{"compound": "Mg2Pt2Y", "space_group": "I4/mmm, no. 139", "method": "PET-OMat-S (machine-learned potential)", "lowest optical phonon at the zone centre (negative if imaginary) [cm⁻¹]": 75.90}
{"compound": "BaGa2MgZn", "space_group": "I-4m2, no. 119", "system": "uniaxial [110] strain of -1%", "method": "HSE06", "lowest optical phonon at the zone centre (negative if imaginary) [cm⁻¹]": 86.79}
{"compound": "Al2InSn", "space_group": "Fm-3m, no. 225", "method": "PET-OMAD-S (machine-learned potential)", "lowest optical phonon at the zone centre (negative if imaginary) [cm⁻¹]": 91.39}
{"compound": "AgCl3Na2", "space_group": "Immm, no. 71", "system": "+1% biaxial strain parallel to (001)", "method": "PBEsol+D3(BJ)", "lowest optical phonon at the zone centre (negative if imaginary) [cm⁻¹]": 53.52}
{"compound": "CaPt2Y", "space_group": "P4/mmm, no. 123", "system": "uniaxial [001] strain of -1.5%", "method": "PET-OMat-S (machine-learned potential)", "lowest optical phonon at the zone centre (negative if imaginary) [cm⁻¹]": 68.83}
{"compound": "Cu2GeNi2", "space_group": "P-3m1, no. 164", "method": "SevenNet-0 (machine-learned potential)", "lowest optical phonon at the zone centre (negative if imaginary) [cm⁻¹]": 84.72}
{"compound": "CCuNb2S2", "space_group": "P3m1, no. 156", "system": "-1.5% biaxial strain parallel to (11-20)", "method": "PBEsol", "lowest optical phonon at the zone centre (negative if imaginary) [cm⁻¹]": 101.3}
{"compound": "AgBiBr6Li2", "space_group": "R3, no. 146", "method": "r2SCAN", "lowest optical phonon at the zone centre (negative if imaginary) [cm⁻¹]": 39.85, "mean electronic relative permittivity": 4.408, "long-wavelength refractive index (mean over directions)": 2.099, "birefringence (extraordinary less ordinary index)": -0.002}
{"compound": "K2NiF4-type rubidium tetrafluorozincate", "method": "LDA", "lowest optical phonon at the zone centre (negative if imaginary) [cm⁻¹]": 81.18}
{"compound": "AsBiSe", "space_group": "C2/m, no. 12", "system": "at a pressure of 2 GPa", "method": "LDA", "lowest optical phonon at the zone centre (negative if imaginary) [cm⁻¹]": -49.72}
{"compound": "rutile germanium dioxide", "space_group": "P42/mnm, no. 136", "system": "applied [001]–[110] shear of +2.25%", "method": "HSE06", "lowest optical phonon at the zone centre (negative if imaginary) [cm⁻¹]": 173.1}
{"compound": "GeSn", "space_group": "C2/m, no. 12", "system": "at a pressure of 8 GPa", "method": "LDA", "lowest optical phonon at the zone centre (negative if imaginary) [cm⁻¹]": 34.71}
{"compound": "Be2Se3TeZn2", "space_group": "Pm, no. 6", "system": "-1% biaxial strain parallel to (100)", "method": "r2SCAN", "lowest optical phonon at the zone centre (negative if imaginary) [cm⁻¹]": 55.48, "mean electronic relative permittivity": 6.374, "long-wavelength refractive index (mean over directions)": 2.525}
{"compound": "AlAs3In4Sb2", "space_group": "R3m, no. 160", "system": "-1.5% biaxial strain parallel to (0001)", "method": "PBEsol", "lowest optical phonon at the zone centre (negative if imaginary) [cm⁻¹]": 25.99}
{"compound": "rock-salt titanium carbide", "space_group": "Fm-3m, no. 225", "system": "uniaxial [001] strain of +0.75%", "method": "HSE03", "lowest optical phonon at the zone centre (negative if imaginary) [cm⁻¹]": 511.3}
{"compound": "tetragonal rutile tin dioxide", "system": "at a pressure of 4.5 GPa", "method": "PBEsol", "lowest optical phonon at the zone centre (negative if imaginary) [cm⁻¹]": 83.48}